Calculated properties

TiNb2Si6 (space group C222), (001) surface, 13.1 Å film
functional: DFT (PBEsol)
density of states within about 0.2 eV of the Fermi energy: 0.599 states/eV per atom

ordered HgSe0.2Te0.8 (space group Cm), (010) facet, 9.1 Å film
functional: vdW-DF3-opt2
remark: doubtful: the cells may differ in a second way, such as a distortion that only some of them made, so their differences needn't come from the stated change
electron affinity χ: 4.54 eV